Calculated properties

## diamond-cubic Ge in Fd-3m, Te on Ge's site, neutral, 1e20 defects/cm³
HSE06 (partly with r2SCAN force constants) + T-matrix and Boltzmann transport results
remark: the same calculation in r2SCAN missed its lab check; from a small supercell, whose images affect the defect strongly; the force constants are rough
average defect scattering rate of 0.5 THz phonons from mass contrast alone: 0.0062 ns⁻¹
average defect scattering rate of 1 THz phonons from mass contrast alone: 0.12 ns⁻¹
average defect scattering rate of 1.5 THz phonons from mass contrast alone: 1.1 ns⁻¹
average defect scattering rate of 2 THz phonons from mass contrast alone: 12 ns⁻¹
average defect scattering rate of 3 THz phonons from mass contrast alone: 10 ns⁻¹
average defect scattering rate of 4 THz phonons from mass contrast alone: 4.2 ns⁻¹

## an NbOI2-type monolayer of NbOClBr (Cl above, Br below), lowest form kept from a search in a 1×1 cell, on the polar form's lattice, space group P2
r2SCAN+rVV10 results
remark: not checked against measurements; only roughly relaxed, and may have returned to the polar or another known form
E − E_polar: 8 meV per 8-atom cell
unsigned electrostatic potential step across it: 0.44 V
geometric thickness (between the outermost planes of atomic centers): 4.06 Å

## HBr on the Si/Ti-terminated C54 TiSi2(131) surface (a < b < c setting)
RPBE//rev-vdW-DF2 results
remark: the same calculation in rev-vdW-DF2 missed its lab check; some starts fell apart, so it may be short-lived
binding energy to the surface (negative if bound): -0.25 eV

## theta-TaN in P-6m2, Sn on Ta's site next to a vacancy of Ta, in the lowest form on its migration path
RPBE results
remark: a rival form or path lies close; not checked against measurements
defect relaxation volume: 2.4 Å^3

## In in place of one Si atom 3.3 Å below the Ni/Si-terminated NiSi(010) surface, axes b < a < c
rev-vdW-DF2 results
In z-coordinate relative to the top atoms of the clean slab (positive towards vacuum): -3.20 Å
distance of In from the ideal lattice position: 0.16 Å
In–Ni nearest-neighbour distance: 2.49 Å
In–Si nearest-neighbour distance: 2.81 Å
Bader charge of the indium atom: 0.51 e
max. host atom displacement: 0.33 Å

## two adjacent substitutional C atoms on S sites within the same S layer of suspended single-layer 2H-WS2
HSE06 results
remark: such values missed their lab check
(-/2-) thermodynamic transition level above the valence band edge: 2.52 eV
(-/2-) thermodynamic transition level below the conduction band edge: -0.16 eV
vacuum-aligned ε(-1/-2): -3.59 eV

## amorphous HfO2 with 6.7 OH per nm², reaction O-AlMe2* + H2O → O-AlMe(OH)* + CH4 (co-reactant's ligand exchange; following O-H* + AlMe3 → O-AlMe2* + CH4; the grafted Al is bonded to one O and one OH of the surface), 1.19 nm² cell
HSE06-D3(BJ)//r2SCAN+rVV10 results
remark: not checked against measurements; one patch of a glass that a learned potential made
E_ads of the unreacted molecule (negative = bound): -0.70 eV
reaction energy ΔE, separated reactants → separated products, at the most favorable site found: -1.98 eV

## (-201) slab in vacuum with 6 cation layers cleaved from bulk θ-Al2O3 (space group C2/m), 2 HF adsorbed per side per 41 Å², (2×1) surface unit cell, indices of the 11.8 × 2.9 × 5.6 Å bulk cell
r2SCAN on r2SCAN+rVV10 geometries results
remark: not checked against measurements; sensitive to the arrangement of H
size of the vacuum-level shift from one face to the other: 0.00 eV

## silicon, Pt(Si)–In(Si) complex, charge 0, spin 1/2, about Cs symmetry, nucleus: In with 3 Si at 2.54 to 2.55 Å and 1 Pt at 2.63 Å, part of the defect, 3.95 Å from the atom with the most spin
r2SCAN on HSE06 geometries results
remark: the isotropic part lacks core polarization; in a test radical the isotropic part was over 25% off the all-electron value
¹¹⁵In isotropic hyperfine constant: -75.7 MHz
¹¹⁵In anisotropic HF coupling A_aniso (A∥ = A_iso + 2A_aniso): 7.09 MHz

## aqueous conversion of [Hf(C7H5O2)(OH)3(H2O)2] (distorted pentagonal bipyramidal, singlet, ligand bound by 2 carboxyl O) to [Hf(C7H5O2)(OH)3(H2O)] (octahedral, singlet, ligand bound by 2 carboxyl O), balanced by liquid water; ligand, in any protonation state: benzoate
ωB97M-V/SMD//B3LYP-D4 with no outer waters results
remark: not checked against measurements
standard Gibbs free energy change at 25 °C: -5.6 kJ mol⁻¹

## a-InZnO (In:Zn = 1:2), O atom (of a hydroxyl; neighbours Zn at 1.97 Å (which has 4 O), Zn at 2.02 Å (4 O), Zn at 2.14 Å (4 O); H at 0.969 Å; 0.97 Å from the defect) at interstitial H (charge -1; as a hydroxyl; nearest metals Zn at 2.5 Å, Zn at 2.6 Å, Zn at 2.7 Å, Zn at 2.8 Å and Zn at 2.9 Å)
r2SCAN ΔSCF results
remark: a learned potential made the glass; it may ionize in a larger cell; metals trap two of the electrons, and in HSE06 such forms are almost never as stable as charge +1; includes a lasting rearrangement of the glass; without the cell's charged background, about 0.2 eV higher per unit of positive charge
EB(O 1s) − ⟨EB(O 1s, defect-free film)⟩: 1.72 eV

## RuAl (CsCl-type) Σ9[1-10](221) STGB with Ni on Ru sites, areal solute density 1.25 atoms/nm²
r2SCAN results
remark: the solute's site lies off the boundary plane
min. Ni-Al interatomic distance, d_min: 2.30 Å
min. Ni-Ru interatomic distance, d_min: 2.87 Å
net atomic charge of the Ni solute from Bader analysis: -1.31 e
additional expansion perpendicular to the boundary plane vs. the clean boundary: -0.02 Å

## aqueous oxidation of the Si-H bond of Si-H at a corner of a ten-atom cage cut from silicon and capped with H, as on a (111) face (a cluster model of silicon) by H2O2 with F⁻, +3 explicit H2O, [preassociated etchant] = 1 M, stepwise oxidation
r2SCAN-D4/SMD//B3LYP-D4 results
remark: this method missed its lab check
maximum Gibbs energy rise from the reactants or any minimum to a later transition state at 25 °C: 82.0 kJ mol⁻¹
base-10 logarithm of the per-bond Eyring rate in s⁻¹ at 25 °C and a pre-associated etchant concentration of 1 mol L⁻¹: -1.6

## SiO2 on a Si(001) substrate (model #2), Si dangling bond (backed by three Si, a model of the Pb1 centre) near the interface, 1.1 Å into the Si from interface 2, total charge 0, reaction: Si• + HF → Si-F + H
r2SCAN results
remark: one path at one site in one model; an end point may not be fully relaxed; not checked against measurements
E(separated products) − E(separated reactants): 0.44 eV

## the reaction HCOOH* → HCOO* + H* on Mo(321) precovered with 2.7 CH2CHCH2 per nm², 1.11 nm² cell
optB88-vdW//rev-vdW-DF2 results
remark: the same calculation in rev-vdW-DF2 missed its lab check on clean surfaces' barriers
ETS − EIS, with the adsorbed reactant as initial state: 0.29 eV
reverse activation energy relative to the separately adsorbed products: 1.58 eV
transition-state destabilization relative to the clean surface, both energies referenced to the gas (positive = less stable): -0.30 eV

## reaction cyclo[CCCCHCHCH]* → CCHCHCHCC* on Si-terminated tetragonal WSi2(112) precovered with 14.5 Si per nm², surface cell area 1.24 nm²
harmonic transition-state theory on RPBE//rev-vdW-DF2 results
remark: the surface itself rearranges; the layer rearranges into a lower form than its reference; the search may have missed a lower arrangement of the layer
log10 k_fwd (s⁻¹) at 200 °C: -10.7
log10 k_fwd (s⁻¹) at 300 °C: -6.5
log10 k_fwd (s⁻¹) at 400 °C: -3.6

## ordered Hf0.5Zr0.5O2 in Cmmm, Pt(i) center, using elemental reference phases for the atomic chemical potentials
r2SCAN with HSE06 band edges results
remark: a lower state may be missing; not checked against measurements
formation energy ΔEf with the Fermi level at the center of the bandgap: 4.25 eV
defect charge state q (EF at midgap): 2 e

## V on Ru's site in amorphous Ru72B28, mean over sites
r2SCAN results
remark: not checked against measurements; a learned potential made the glass
energy of substitution with V and Ru chemical potentials taken from the bulk elements: -1.21 eV

## gaseous IrH(PF3)2, name: hydridobis(trifluorophosphine)iridium
binary-encounter-Bethe (BEB) theory on G0W0 levels//ωB97X-D3(BJ) results
remark: not checked against measurements
total electron impact ionisation cross-section at 70 eV: 18.8 Å²
total electron impact ionisation cross-section at 100 eV: 19.3 Å²
total electron impact ionisation cross-section at 200 eV: 16.7 Å²
total electron impact ionisation cross-section at 500 eV: 10.6 Å²
total electron impact ionisation cross-section at 1000 eV: 6.61 Å²

## (101)-oriented alpha-cristobalite SiO2 with a silanol number of 4.9 OH/nm2 (all single silanols), reaction O-GaMe2* + iPrOH → O-GaMe(OiPr)* + CH4 (co-reactant's ligand exchange; following O-H* + GaMe3 → O-GaMe2* + CH4; the grafted Ga is bonded to one O and one OH of the surface), 1.63 nm² supercell
RPBE//r2SCAN+rVV10 results
remark: r2SCAN+rVV10 missed its lab check on barriers
forward barrier from the adsorbed state: 1.15 eV
transition state energy ETS referenced to the non-interacting reactants: 0.91 eV
reverse activation barrier Ea,r with respect to the adsorbed products: 1.37 eV

## YF3 (010), reaction Y* + F* + SiBr4(g) → YBr* + SiFBr3(g) at a top Y atom (originally bonded to 8 F), 1.66 nm² surface cell
rev-vdW-DF2//r2SCAN+rVV10 results
remark: not checked against measurements
energy of reaction for ligand uptake: -0.33 eV

## the aqueous equilibrium [Sr(C4H5O6)(H2O)7]⁺ ⇌ [Sr(C4H4O6)(H2O)6] + H2O + H⁺, ligand, in any protonation state: L-tartrate
ωB97M-V/C-PCM//B3LYP-D4 with no outer waters and a literature proton hydration energy results
remark: the same calculation in ωB97M-V/SMD missed its lab check
pKa value at 25 °C: 2.6

## amorphous Ga-Zn oxide (Ga:Zn = 1:2), O atom (bonded to 2 Ga and 2 Zn at 1.87 to 2.19 Å), defect-free, quenched sample 3
LAK on r2SCAN geometries results
remark: such values missed their lab check; a learned potential made the glass
C_Q (e²qQ/h) of ¹⁷O: 1.80 MHz

## amorphous phase of In-Ga-Zn-O with 2:3:1 cation stoichiometry, O atom (bonded to 3 Ga and 1 Zn at 1.87 to 2.29 Å), sample 7, generated by quenching, no defect introduced
r2SCAN with semicore states results
remark: such values missed their lab check; a learned potential made the glass
C_Q (e²qQ/h) of ¹⁷O: 2.39 MHz

## reaction Ni(Me-amd)2(g) + Al(C2H5)3(g) → Ni(s) + Al(Me-amd)(C2H5)2(g) + CH3NC(CH3)NCH2(g) + C2H6(g), Me-amd: N,N'-dimethylacetamidinate
r2SCAN+rVV10//rev-vdW-DF2 results
remark: this method missed its lab check, putting depositions too far uphill
reaction energy (electronic): -1.84 eV
Gibbs reaction energy at 200 °C, all gases at 1 bar each: -2.50 eV
Gibbs reaction energy at 300 °C, all gases at 1 bar each: -2.63 eV
Gibbs reaction energy at 400 °C, all gases at 1 bar each: -2.76 eV

## ScAl7N8 in Cm, Re on Al's site, an ordered alloy, on the 2a site with 4 N neighbours at a mean 1.91 Å
DD-RSH-CAM results
closest rhenium–nitrogen distance, charge state +1: 1.94 Å
Re dopant offset from the lattice site at q = +1: 0.36 Å
closest rhenium–nitrogen distance, charge state 0: 1.96 Å
Re dopant offset from the lattice site at q = 0: 0.39 Å
closest rhenium–nitrogen distance, charge state -1: 1.93 Å
Re dopant offset from the lattice site at q = -1: 0.42 Å

## rhombohedral perovskite AlLaO3, Bi substituting for Al, each chemical potential set to the energy per atom of the pure element
r2SCAN with HSE06 band edges results
remark: not checked against measurements
formation energy ΔEf with the Fermi level at the center of the bandgap: 9.64 eV
defect charge state q (EF at midgap): 2 e

## wurtzite GaN in P63mc, As on N's site next to F on N's site, net spin 1 μB at charge +1 and 0 μB at charge 0
DD-r2SCAN + one-dimensional multiphonon theory with HSE06 coupling results
remark: one charge is never the lowest (negative U); near or past the s-wave limit, so it only shows fast capture; such values missed their lab check badly, and real capture can be far faster
direct multiphonon electron capture cross-section at 300 K, charge state +1: 4.1e-13 cm²

## Ir(CH2CHCH2)3(a) → Ir(CH2CHCH2)2(CH2CHCH)(a) + H(a) on the Ir(211) surface with a preadsorbed hydrogen density of 5.5 atoms/nm², surface cell area 1.82 nm²
r2SCAN+rVV10//rev-vdW-DF2 results
remark: the same calculation in rev-vdW-DF2 missed its lab check on clean surfaces' barriers; the barrier may be too high, as the path starts above the reactants' lowest state
ETS − EIS, with the adsorbed reactant as initial state: 0.71 eV
transition-state destabilization relative to the clean surface, both energies referenced to the gas (positive = less stable): 2.41 eV

## 4H-silicon carbide in P6_3mc, Sc(Si)–C(Si) complex, 4H polytype, charge 0, spin 1/2, on the hexagonal site of Si and the quasi-cubic site of Si, about Cs symmetry, nucleus: C with 1 C at 1.41 Å, 2 Si at 1.91 Å and 1 Sc at 2.23 Å, 3.31 Å from the atom with the most spin
r2SCAN on HSE06 geometries results
∫(ρ↑ − ρ↓) dV over the atom's Voronoi cell: 0.059 electrons

## cassiterite (tin dioxide), Ag(Sn) center, charge -1, spin 1, about D2h symmetry, nucleus: Sn with 6 O at 2.06 to 2.07 Å, 5.86 Å from the atom with the most spin, mean of 12 alike
DD-PBE0 on HSE06 geometries results
remark: the isotropic part lacks core polarization
isotropic ¹¹⁹Sn hyperfine coupling constant A_iso: 3.76 MHz
A_dip(¹¹⁹Sn) (A∥ = A_iso + 2A_dip): -0.16 MHz

## dissociation of adsorbed CH3OH into CH2OH* and H* on Ru(0001) bearing 1.3 1,5-cyclooctadiene per nm², 1.59 nm² cell, cod: 1,5-cyclooctadiene
harmonic transition-state theory on optB88-vdW//rev-vdW-DF2 results
remark: the same calculation in rev-vdW-DF2 missed its lab check on clean surfaces' barriers
log10 k_fwd (s⁻¹) at 200 °C: 3.6
log10 k_fwd (s⁻¹) at 300 °C: 5.1
log10 k_fwd (s⁻¹) at 400 °C: 6.1
log10 kb (s⁻¹ per site, unit coverages) at 300 °C: 4.7